Simulation summary

compound & case & theory & remark & result \\
\hline
(110)-oriented AlAs surface, otherwise free of adsorbates & reaction AsH3(g) + Cl* → AsH2* + HCl(g) (exchange with a surface group; the molecule's H atom bonds to the surface group's Cl atom, and the rest of the molecule stays on the surface) at a surface Al atom, a neighbouring As bears H, 1.36 nm² cell & r2SCAN+rVV10 & the saddle may be that of another motion & H-Cl distance at the transition state (a bond that the reaction forms) 1.32 Å; As-H distance at the transition state (a bond that the reaction breaks) 2.96 Å; Al-Cl distance at the transition state (a bond that the reaction breaks) 2.57 Å \\
hydroxylated HfO2(001) of the monoclinic phase, with 7.6 bridging OH groups per nm² & reaction O-H* + (O)2SiCl2* → (O)3SiCl* + HCl (later ligand exchange; following O-H* + SiCl4 → O-SiCl3* + HCl and then O-H* + O-SiCl3* → (O)2SiCl2* + HCl; the grafted Si is bonded to three O of the surface), 1.06 nm² cell & r2SCAN+rVV10 & the saddle covers only part of the step; the saddle may be that of another motion & H-Cl distance at the transition state (a bond that the reaction forms) 1.41 Å; O-H distance at the transition state (a bond that the reaction breaks) 1.40 Å; Si-Cl distance at the transition state (a bond that the reaction breaks) 4.20 Å; Hf-Cl distance at the transition state (a bond that the reaction breaks) 6.32 Å \\